Simulation summary

Formula, Symmetry, Case, Functional, Remark, Result
Tl2GeF6, "P-3m1, #164", "(11-20) surface, t_film = 5.8 Å", r2SCAN, -, mean distance to the closest neighbouring atom 1.981 angstrom; separation of the film's two opposite outermost atomic planes 4.604 angstrom; minimum nearest-neighbour distance 1.780 angstrom
L12 TiPd3, -, "Ta replacing Ti, 1/8 substitution", PBEsol, -, substitutional energy 1.10 eV
Mg13Mn, C2/m, "(110) surface, 14.2 Å film", rMS-RPBEl, not the ground state, net magnetization 0.24 μ_B/atom
ordered Mg0.2Zn0.8Te, "I-4m2, #119", "Se replacing Te (site 1 of 3), 1/25 substitution", r2SCAN, -, unit cell dimension a 4.349 angstrom; unit-cell edge length c 30.99 angstrom; avg. dopant–NN distance (4 neighbors) 2.507 angstrom; volumetric strain based on volume per atom -0.866 %
Ba2CaRuO6, Fm-3m, -, HSE06, not the ground state, density of states N(E) averaged over approximately EF ± 0.4 eV 0.304 states/eV per atom; spin polarisation of the electronic states near the Fermi level 99.74 %; largest atomic spin magnetic moment 1.286 Bohr magnetons
NiGeO3, R-3, "(11-20) surface, 7.4 Å film", PBEsol, -, largest atomic spin magnetic moment 1.568 Bohr magnetons
TaNbVW, "F-43m, #216", "(110) surface, t_film = 6.7 Å", HISS+SOC, doubtful: it includes the strain energy of another functional's geometry, E_surf 2.89 J m-2
TaAu5, "P4/mmm, #123", "neutral missing Au atom (site 3 of 3), calculated in a cell of 24 atoms", r2SCAN, -, average outward movement of the atoms coordinating the defect site -0.031 angstrom; maximum change in position of a host atom 0.059 angstrom
Pd2Sn4Sb, "R-3m, #166", "(0001) surface, t_film = 9.5 Å", HSE06, -, E_vac − EF 4.14 eV
WTi2O6, -, "film, in (10-10) orientation,, roughly 13 angstroms thick, using the ordered phase's crystallographic axes, outermost titanium atoms replaced by vanadium", HISS, -, largest atomic spin magnetic moment 1.692 Bohr magnetons
Ti2VSi2Ge, "Cmmm, #65", "(010) surface, t_film = 6.4 Å", r2SCAN, doubtful, E_surf 1.07 J m-2
Ta3W4Cr, "P4/mmm, #123", "Mo replacing W (14-fold site), 1/16 substitution", optB86b-vdW, doubtful: it includes the strain energy of another functional's geometry, substitutional energy -0.06 eV